{"formula": "InP", "case": "Se-on-P substitution paired with the In vacancy (SeP–VIn), charge -1, spin 1/2, about Cs symmetry, nucleus: In with 4 P at 2.53 to 2.60 Å, 6.39 Å from the atom with the most spin, mean of 2 alike", "xc": "HSE06", "remark": "the isotropic part lacks core polarization", "Fermi contact hyperfine parameter a of ¹¹⁵In [MHz]": 29.0, "axial hyperfine parameter b for indium-115 (with A∥ = a + 2b) [MHz]": 3.38}
{"formula": "bixbyite In₂O₃", "case": "Zr-on-In substitution paired with the O self-interstitial (Zr_In–Oᵢ), charge 0, spin 1/2, on the In site with 6 O at a mean 2.19 Å, about C1 symmetry, nucleus: In with 6 O at 2.10 to 2.23 Å, 2.1 Å from the atom with the most spin", "xc": "r²SCAN on HSE06 geometries", "remark": "this charge is never the stable one; the isotropic part lacks core polarization", "Fermi contact hyperfine parameter a of ¹¹⁵In [MHz]": -59.7, "axial hyperfine parameter b for indium-115 (with A∥ = a + 2b) [MHz]": -1.38}
{"formula": "InGaZnO₄", "sg": "P2/m, no. 10", "case": "W-on-In substitution paired with a Zn-on-Ga antisite (WIn–ZnGa), Ga and Zn ordered in rows, charge +1, spin 1/2, on the In site with 6 O at a mean 2.19 Å, about C1 symmetry, nucleus: In with 6 O at 2.14 to 2.31 Å, 3.34 Å from the atom with the most spin, mean of 2 alike", "xc": "PBEsol on HSE06 geometries", "remark": "the isotropic part lacks core polarization", "Fermi contact hyperfine parameter a of ¹¹⁵In [MHz]": 663, "axial hyperfine parameter b for indium-115 (with A∥ = a + 2b) [MHz]": 5.43}
{"formula": "monoclinic HfO2", "sg": "P21/c", "case": "In on Hf's site next to interstitial Cu, charge -1, spin 1/2, about C1 symmetry, nucleus: In with 7 O at 2.16 to 2.34 Å and 1 Cu at 2.58 Å, part of the defect, 2.58 Å from the atom with the most spin", "xc": "DD-PBE0 on HSE06 geometries", "remark": "this charge is never the stable one; the isotropic part lacks core polarization", "Fermi contact hyperfine parameter a of ¹¹⁵In [MHz]": 20.2, "axial hyperfine parameter b for indium-115 (with A∥ = a + 2b) [MHz]": -0.52}